First-principles data

* Si(111) whose top-layer Si atoms each carry one H, etch step (*Si)GeH(OH)2 + H2O(g) → *SiH + GeH(OH)3(g) (H2O breaking the last Ge-Si back bond), 1.15 nm² surface cell: r2SCAN+rVV10 length of the newly formed Si-H bond in the product 1.50 Å